| formula | system | method | dipole moment [D] | HOMO energy [eV] | theoretical HOMO-LUMO gap [eV] | zero-point energy [kJ/mol] | standard entropy at 298 K [J/(mol K)] | harmonic wavenumber of the strongest infrared band [cm-1] |
|---|---|---|---|---|---|---|---|---|
| gaseous Pt(PF3)3 | - | PBE0-D3(BJ) | 0.00 | -7.93 | 5.10 | 82.2 | 563 | 866 |
| gaseous Ru(PhEt)(dmbd) | PhEt: ethylbenzene, dmbd: 2,3-dimethylbutadiene | PBE0-D3(BJ) | 2.21 | -5.25 | 4.97 | 795.0 | 509 | 3037 |